{"compound": "Nb2FeB2", "space_group": "P4/mbm", "system": "neutral Fe-on-Nb antisite defect (Fe_Nb), 30-atom cell", "method": "HSE06 hybrid DFT", "N(E) within ~0.4 eV of EF [states/eV per atom]": 0.262, "electron spin polarization in an energy window around EF [%]": 3.20, "net μ_spin per cell [μ_B]": 17.88, "largest local magnetic moment (spin contribution) [μ_B]": 3.214}
{"compound": "δ′-dititanium nitride", "system": "substitutional Nb on the Ti site (Nb_Ti), 12.5% Nb", "method": "optB88-vdW", "N(E) within ~0.4 eV of EF [states/eV per atom]": 0.559}
{"compound": "CsCl-type rhodium aluminide", "system": "substitutional Zn on the Rh site (Zn_Rh), 1 in 32", "method": "r2SCAN+rVV10+SOC", "N(E) within ~0.4 eV of EF [states/eV per atom]": 0.313}
{"compound": "MoSn2", "space_group": "I4/mcm", "system": "substitutional Ge on the Sn site (Ge_Sn), 1 in 16", "method": "HSE06 hybrid DFT", "N(E) within ~0.4 eV of EF [states/eV per atom]": 0.281}
{"compound": "GdPd2GaSi2", "space_group": "Cmmm", "method": "PBEsol+SOC", "N(E) within ~0.4 eV of EF [states/eV per atom]": 0.571, "largest local magnetic moment (spin contribution) [μ_B]": 6.719, "magnitude of the largest atomic orbital magnetic moment [μ_B]": 0.072, "excess enthalpy over a mechanical mixture of P6/mmm GdPd2Ga3 and P6/mmm GdPd2Si3 [meV per atom]": -18.95}
{"compound": "Ti2Sn3Se10", "space_group": "C2/m", "method": "HSE06+D3(BJ)", "N(E) within ~0.4 eV of EF [states/eV per atom]": 0.208}
{"compound": "Pt4SSe4Te3", "space_group": "Pm", "method": "rVV10", "N(E) within ~0.4 eV of EF [states/eV per atom]": 0.344}
{"compound": "FeNi3B2", "space_group": "C2", "method": "DFT (PBEsol)", "N(E) within ~0.4 eV of EF [states/eV per atom]": 0.708, "electron spin polarization in an energy window around EF [%]": -24.45, "largest local magnetic moment (spin contribution) [μ_B]": 1.845}